Crystal	Case	Theory	Remark	Result
supported Au_2 cluster on bare α-Al2O3(0001)	lowest form found, unreacted with the surface	HSE06+D3(BJ)//r2SCAN+rVV10	the same calculation in r2SCAN+rVV10 missed its lab check; the flat form isn't level	binding energy per atom relative to isolated adatoms (positive = bound) 1.18 eV; energy to remove one atom from the cluster as an isolated adatom 2.35 eV; energy released per atom on forming the adsorbed cluster from free gas-phase atoms (positive if exothermic) 2.14 eV
amorphous indium gallium zinc oxide (In:Ga:Zn = 2:1:2 in atomic ratio) with interstitial hydrogen	161-atom sample no. 4, Fermi level at the conduction band minimum, against ½H2	DD-PBE0	a learned potential made the glass; the activation energy is too high, to judge by measurements; corrected for the glass's own relaxation	sum of the lowest formation energy and the long-range migration barrier, charge +1 0.17 eV
gas-phase fragmentation of the GeF2Cl⁻ anion to F⁻ and neutral GeFCl	-	ωB97M-V//ωB97X-D3(BJ)	not checked against measurements	E_diss at 0 K 3.48 eV
process TiH4(g) + e⁻ → TiH3(g) + H⁺(g) + 2e⁻	-	ωB97M-V//ωB97X-D3(BJ)	not checked against measurements	thermodynamic threshold energy at 0 K 15.71 eV
monoclinic HfO2(-111) hydroxylated to 2.3 bridged and 2.3 terminal OH groups/nm²	C atom (bonded to 2 C and Si) of intact adsorbed SiPh(OMe)3, coverage 0.76 per nm²	HSE06 ΔSCF on r2SCAN+rVV10 geometries	its lab check passed, but had no case like this	C 1s core ionization energy (relative to the vacuum level of the surface with no adsorbate, calibrated using one experimental peak) 288.82 eV
process ClF4(g) + e⁻ → ClF3(g) + F⁺(g) + 2e⁻	-	CCSD(T)//ωB97X-D3(BJ)	not checked against measurements	thermodynamic threshold energy at 0 K 17.75 eV
ceria (CeO2)	substitutional Ba on the Ce site (Ba(Ce)), with the pure elements as reservoirs	r2SCAN with HSE06 band edges	not checked against measurements	midgap formation energy 6.23 eV; equilibrium charge state for a mid-gap Fermi level -2 e
polar o-ZrO2 with 6.25% of the cations replaced by Gd and 1.56% of the O sites left vacant as compensation	(111) film at +1% biaxial strain, one quasi-random Zr30Gd2O63 cell, uniform polarization reversal through the tetragonal structure	HSE06 on r2SCAN+rVV10 geometries	not checked against measurements; the tetragonal structure is distorted	energy barrier for polarization reversal 23.8 meV per formula unit